Within r2SCAN+D3(BJ), the (1 1 0) AgPdYMg surface [F-43m] (7.2 Å film) (remark: doubtful) is found to have a near-Fermi-level density of states (DOS, window half-width ≈ 0.2 eV) of 0.626 states/eV per atom.